{"compound": "bare β-Si3N4(0001)", "system": "band of the rock of CH3 bonded to Si (the 3rd highest in wavenumber of 3 such; one mode per cell) at the reacting site after the step SiMe3(NMe2) → SiMe3* + NMe2*, 1.5 nm² cell", "method": "DFT-PBEsol", "remark": "not checked against measurements; the product may have lower forms", "per-cell infrared absorption intensity for light polarized normal to the surface [km/mol]": 1.2}
{"compound": "isolated slab with 6 metal-atom layers built from bulk ferroelectric Pca21 HfO2 in the (111) orientation", "system": "polar axis ∥ c, per 1×2 cell (90 Å²): 2 adsorbed OH⁻ (+P face), 2 adsorbed H⁺ (−P face), 1 Si_Hf (outermost cation layer, +P face)", "method": "LDA on r2SCAN+rVV10 geometries", "remark": "not checked against measurements", "ΔE_sol (reactant α-cristobalite, product m-HfO2) [eV per Si]": 0.168}
{"compound": "otherwise clean AlN(10-10)", "system": "reaction NH3(g) + Cl* → NH2* + HCl(g) (exchange with a surface group; the molecule's H atom bonds to the surface group's Cl atom, and the rest of the molecule stays on the surface) at a surface Al atom, H on an adjacent N atom, 1.23 nm² surface cell", "method": "HSE06-D3(BJ)//r2SCAN+rVV10", "remark": "not checked against measurements", "binding energy of the reactant to the surface (negative if bound) [eV]": -2.20, "ΔE from infinitely separated reactants to infinitely separated products [eV]": 1.46, "energy change on going from infinitely separated reactants to surface-bound products, before any desorb [eV]": 0.63, "energy change on desorption of the product molecule (adsorbed → gas) [eV]": 0.84}
{"compound": "bixbyite indium oxide", "space_group": "Ia-3", "system": "defect pair of nitrogen on the oxygen site and tin on the indium site (NO–SnIn), ground-state structure at each charge state q", "method": "DFT-r2SCAN", "remark": "not checked against measurements", "charge-state transition level (0/1+) referenced to the VBM [eV]": 0.75, "shift per unit pressure of the (+1/0) defect level measured from the valence band edge, ET − EV [meV/GPa]": -3, "pressure dependence of the (+1/0) level depth below EC, d(EC − ET)/dP [meV/GPa]": 37}
{"compound": "Sc at the coincidence interface of Mo(001) with TiN(001)", "system": "one solute atom per 0.79 nm², matched at 8:9 surface cells, rotated by 45°, TiN strained by -0.7% and -0.7%", "method": "DFT-r2SCAN", "remark": "not checked against measurements; an idealized interface, with no sites tried inside the TiN", "min E_seg vs. substitutional solute in bulk Mo (E_seg < 0: segregation favored) [eV]": -1.35}
{"compound": "interstitial H in amorphous In-Ti oxide (In:Ti = 5:1)", "method": "HSE06 (relaxed in HSE06)", "remark": "a learned potential made the glass; not checked against measurements; the RPA puts such levels lower in energy; single trapped electrons weren't searched, and may be lower in hybrids", "width (standard deviation) of the distribution of (+1/-1) transition levels over sites (charge -1 limited to the hydride form) [eV]": 0.16}
{"compound": "initially clean ZrN(100) with 7.2 nm⁻² of N replaced, each by 2 O", "system": "simulation cell with a 0.84 nm² cross-section parallel to the surface", "method": "r2SCAN+rVV10", "remark": "a rebuilt layer, which a real surface needn't reach", "avg. Bader partial charge, added O on 2 Zr [e]": -1.24, "mean length of the O-Zr bonds formed by added O with Zr coordination number 2 [angstrom]": 1.993}
{"compound": "alpha-Al2O3", "space_group": "R-3c", "system": "N on O's site next to Si on Al's site, charge -1, spin 1/2, about C1 symmetry, nucleus: Al with 6 O at 1.84 to 1.97 Å, 3.34 Å from the atom with the most spin", "method": "DFT-HSE06", "remark": "this charge is never the stable one", "quadrupole coupling constant CQ(²⁷Al) [MHz]": 2.30, "nuclear quadrupole coupling asymmetry η": 0.49, "integrated spin magnetization in the atom's Voronoi volume [electrons]": 0.006, "PAW-sphere s spin population of the atom [electrons]": 0.002, "local p-channel spin population (PAW-sphere projection) [electrons]": 0.002, "integrated d spin density inside the atomic PAW sphere [electrons]": 0.001}
{"compound": "a rearranged form of bare β-Ga2O3(010), after adsorbing 10.2 HCl per nm²", "system": "1.37 nm² cell", "method": "r2SCAN+rVV10", "remark": "a rebuilt layer, which a real surface needn't reach; from a provisional projection", "mean ICOHP of the intact O–Ga back bonds after modification, for surface O bonded to 1 added H [eV]": -5.17}
{"compound": "B1-phase ZnO with Li occupying 16.7% and In occupying 16.7% of cation sites", "system": "cell and ions relaxed to zero stress, single Zn32Li8In8O48 SQS cell", "method": "DFT (LDA)", "remark": "the same calculation in r2SCAN+rVV10 missed its lab check", "energy relative to the wurtzite phase [meV per formula unit]": 38.3}
{"compound": "protonolysis reaction TiF4(g) + CH3SH(g) → Ti(CH3S)F3(g) + HF(g)", "method": "ωB97M-V//ωB97X-D3(BJ)", "transmission coefficient κ (Eckart tunneling, highest TS, 100 °C)": 1, "transmission coefficient κ (Eckart tunneling, highest TS, 200 °C)": 1, "transmission coefficient κ (Eckart tunneling, highest TS, 300 °C)": 1, "transmission coefficient κ (Eckart tunneling, highest TS, 400 °C)": 1}
{"compound": "alpha-quartz silica", "system": "defect pair of germanium on the silicon site and sulfur on the oxygen site (GeSi–SO), charge -1, spin 1/2, about C1 symmetry, nucleus: O with 2 Si at 1.60 to 1.62 Å, 4.24 Å from the atom with the most spin", "method": "PBEsol on HSE06 geometries", "remark": "a lower, rearranged state exists", "¹⁷O isotropic hyperfine coupling constant [MHz]": -9.02, "anisotropic ¹⁷O hyperfine coupling constant b (A∥ = a + 2b) [MHz]": -1.28, "¹⁷O nuclear quadrupole coupling e²Qq/h [MHz]": -4.74, "integrated spin magnetization in the atom's Voronoi volume [electrons]": 0.009}
{"compound": "amorphous InGaZnO4 with 6.9 OH per nm²", "system": "loss peak (mostly the O-H stretch of OH bonded to Ga and Mo) in the infrared difference spectrum (after less before, reacting groups only, field normal to the surface, 20 cm-1 line width) of the step O-MoO2Cl* + H2O → O-MoO2(OH)* + HCl (earlier: MoO2Cl2 binds at O-H and loses Cl as HCl), 1.2 nm² cell", "method": "r2SCAN+rVV10", "remark": "such values missed their lab check in r2SCAN+rVV10; one small patch, and a learned potential made the glass; the product may have lower forms", "harmonic vibrational wavenumber ν̃ [cm⁻¹]": 3810}
{"compound": "MgF2(110) surface", "system": "ligand transfer F* + In(CH3)3 → CH3* + InF(CH3)2, which hands CH3 to a top Mg atom (originally bonded to 5 F), simulation cell with a 1.58 nm² cross-section parallel to the surface", "method": "rev-vdW-DF2//r2SCAN+rVV10", "remark": "r2SCAN+rVV10 missed its lab check on barriers; a higher saddle may lie on the way; no saddle was found; the ligand ends on another atom", "overall activation barrier including product desorption (maximum energy increase from any state to a subsequent one) [eV]": 2.49}
{"compound": "amorphous oxide of Ga and Zn in the atomic ratio 1:1", "system": "O atom (bonded to 1 Ga and 2 Zn; 3.67 Å from the defect) at an O vacancy (charge 0; the missing O was bonded to 4 Zn; nearest metals Zn at 1.8 Å, Zn at 1.8 Å, Zn at 1.9 Å, Zn at 3.0 Å and Ga at 3.3 Å)", "method": "DFT-r2SCAN", "remark": "not checked against measurements; a learned potential made the glass; with the core hole its sign may differ", "initial-state oxygen 1s core-electron binding energy minus its mean value in the film without defects [eV]": -0.39, "initial-state contribution to the O 1s binding energy shift, referenced to the same atom with no defect present [eV]": 0.09}
{"compound": "bare Ta(110) substrate", "system": "ordered monolayer of the amine C10H6F17N (R-NH2 → RNH2*, R = 1H,1H,2H,2H-perfluorodecyl), surface density 2.61 molecules per nm², 1 in each cell", "method": "BEEF-vdW on rev-vdW-DF2 geometries", "remark": "not checked against measurements", "reaction energy per molecule relative to the uncoated surface and gas-phase molecules (negative = favorable) [eV]": -1.69, "work function of the bare surface [eV]": 5.01}